Computed values

Task: estimate the one-shot HSE06 on r²SCAN+rVV10 orbitals and geometries result for the 6-cation-layer unsupported (101) slab of anatase TiO2 (space group I41/amd) (p(2×1), clean surfaces, 1 Y on Ti sites plus 1 H interstitial per 39 Å², dopants one cation layer below the surface) (remark: the same calculation in r2SCAN+rVV10 missed its lab check).
Answer: yttrium segregation energy with respect to the slab center (negative values favor segregation) -0.094 eV per Y